Calculated properties

| Crystal | Space group | Functional | Remark | Isotropic aggregate VS [km/s] | Debye temperature from elastic wave velocities [K] |
|---|---|---|---|---|---|
| As1 Be1 K2 P1 Rb2 | R3m, No. 160 | PBE0 | - | 1.601 | 162.5 |
| ordered Ca0.75Sr0.25O | Cmmm, No. 65 | PBEsol | - | 4.317 | 584.1 |
| Cs1 H1 I1 Rb3 Te1 | Imm2, No. 44 | PET-MAD-S 1.6+D3(BJ) (machine-learned potential) | - | 1.386 | 132.9 |
| Hf1 Nb4 Ta4 V1 | P-1, No. 2 | PET-OMAD-S (machine-learned potential) | - | 1.466 | 190.8 |
| B4 Mn1 Zr2 | Immm, No. 71 | HSE06 | doubtful | 4.714 | 688.0 |
| Hf6ZrTiRh4 | I4mm | PET-MAD-S 1.6 (machine-learned potential) | - | 1.952 | 247.1 |
| O12 Sc1 W1 Y5 | P1, No. 1 | PET-MAD-S 1.6 (machine-learned potential) | - | 3.509 | 493.6 |
| Fe1 Mn2 V3 | P4/mmm, No. 123 | r2SCAN | doubtful | 3.654 | 505.4 |
| La2 Na1 O5 S1 Ta1 | Pc, No. 7 | MACE-MPA-0+D3(BJ) (machine-learned potential) | - | 2.236 | 293.2 |
| Au2 S2 Se1 Sn1 | Cmc2_1, No. 36 | PBEsol | - | 0.975 | 109.7 |
| Se1 Te2 Zr3 | R32, No. 155 | HSE06 | - | 3.005 | 352.1 |
| Ba2Au4ZnGaIn2 | C222 | PET-MAD-S 1.6 (machine-learned potential) | - | 1.328 | 153.1 |
| Mg3ZnGe2O8 | R-3m | rigid-ion Morse (force field) | - | 4.268 | 651.4 |
| Ni1 O4 Pd3 | Fmmm, No. 69 | PET-OMAD-S (machine-learned potential) | - | 2.208 | 328.3 |
| Be1 Cd3 S1 Te3 | Cm, No. 8 | PBEsol | - | 1.855 | 203.7 |
| YFe2S3 | P-3m1 | PBEsol | not the ground state | 2.488 | 326.8 |
| Br1 Mg1 Sb1 Te2 | C2/m, No. 12 | PBEsol | - | 1.700 | 179.6 |
| ordered Hf0.5Zr0.5CrMo | Imm2, No. 44 | PET-OMat-S (machine-learned potential) | - | 2.514 | 329.7 |
| Al1 As1 Cd1 O1 | Pca2_1, No. 29 | PBEsol | - | 2.196 | 277.2 |
| Cd1 La1 Zn1 | P6_3/mmc, No. 194 | PBEsol | - | 1.945 | 225.5 |
| Cd1 Mg1 Se2 Te1 Zn1 | P1, No. 1 | r2SCAN | - | 1.971 | 217.1 |
| NiCo2Pt | P4/mmm | HISS | - | 2.341 | 330.4 |
| Cd2 O4 V1 | C2/m, No. 12 | PBEsol | - | 2.394 | 341.5 |
| Cd1 Mg1 Pb1 Sn1 Te4 | P2/m, No. 10 | SevenNet-0 (machine-learned potential) | - | 1.652 | 175.7 |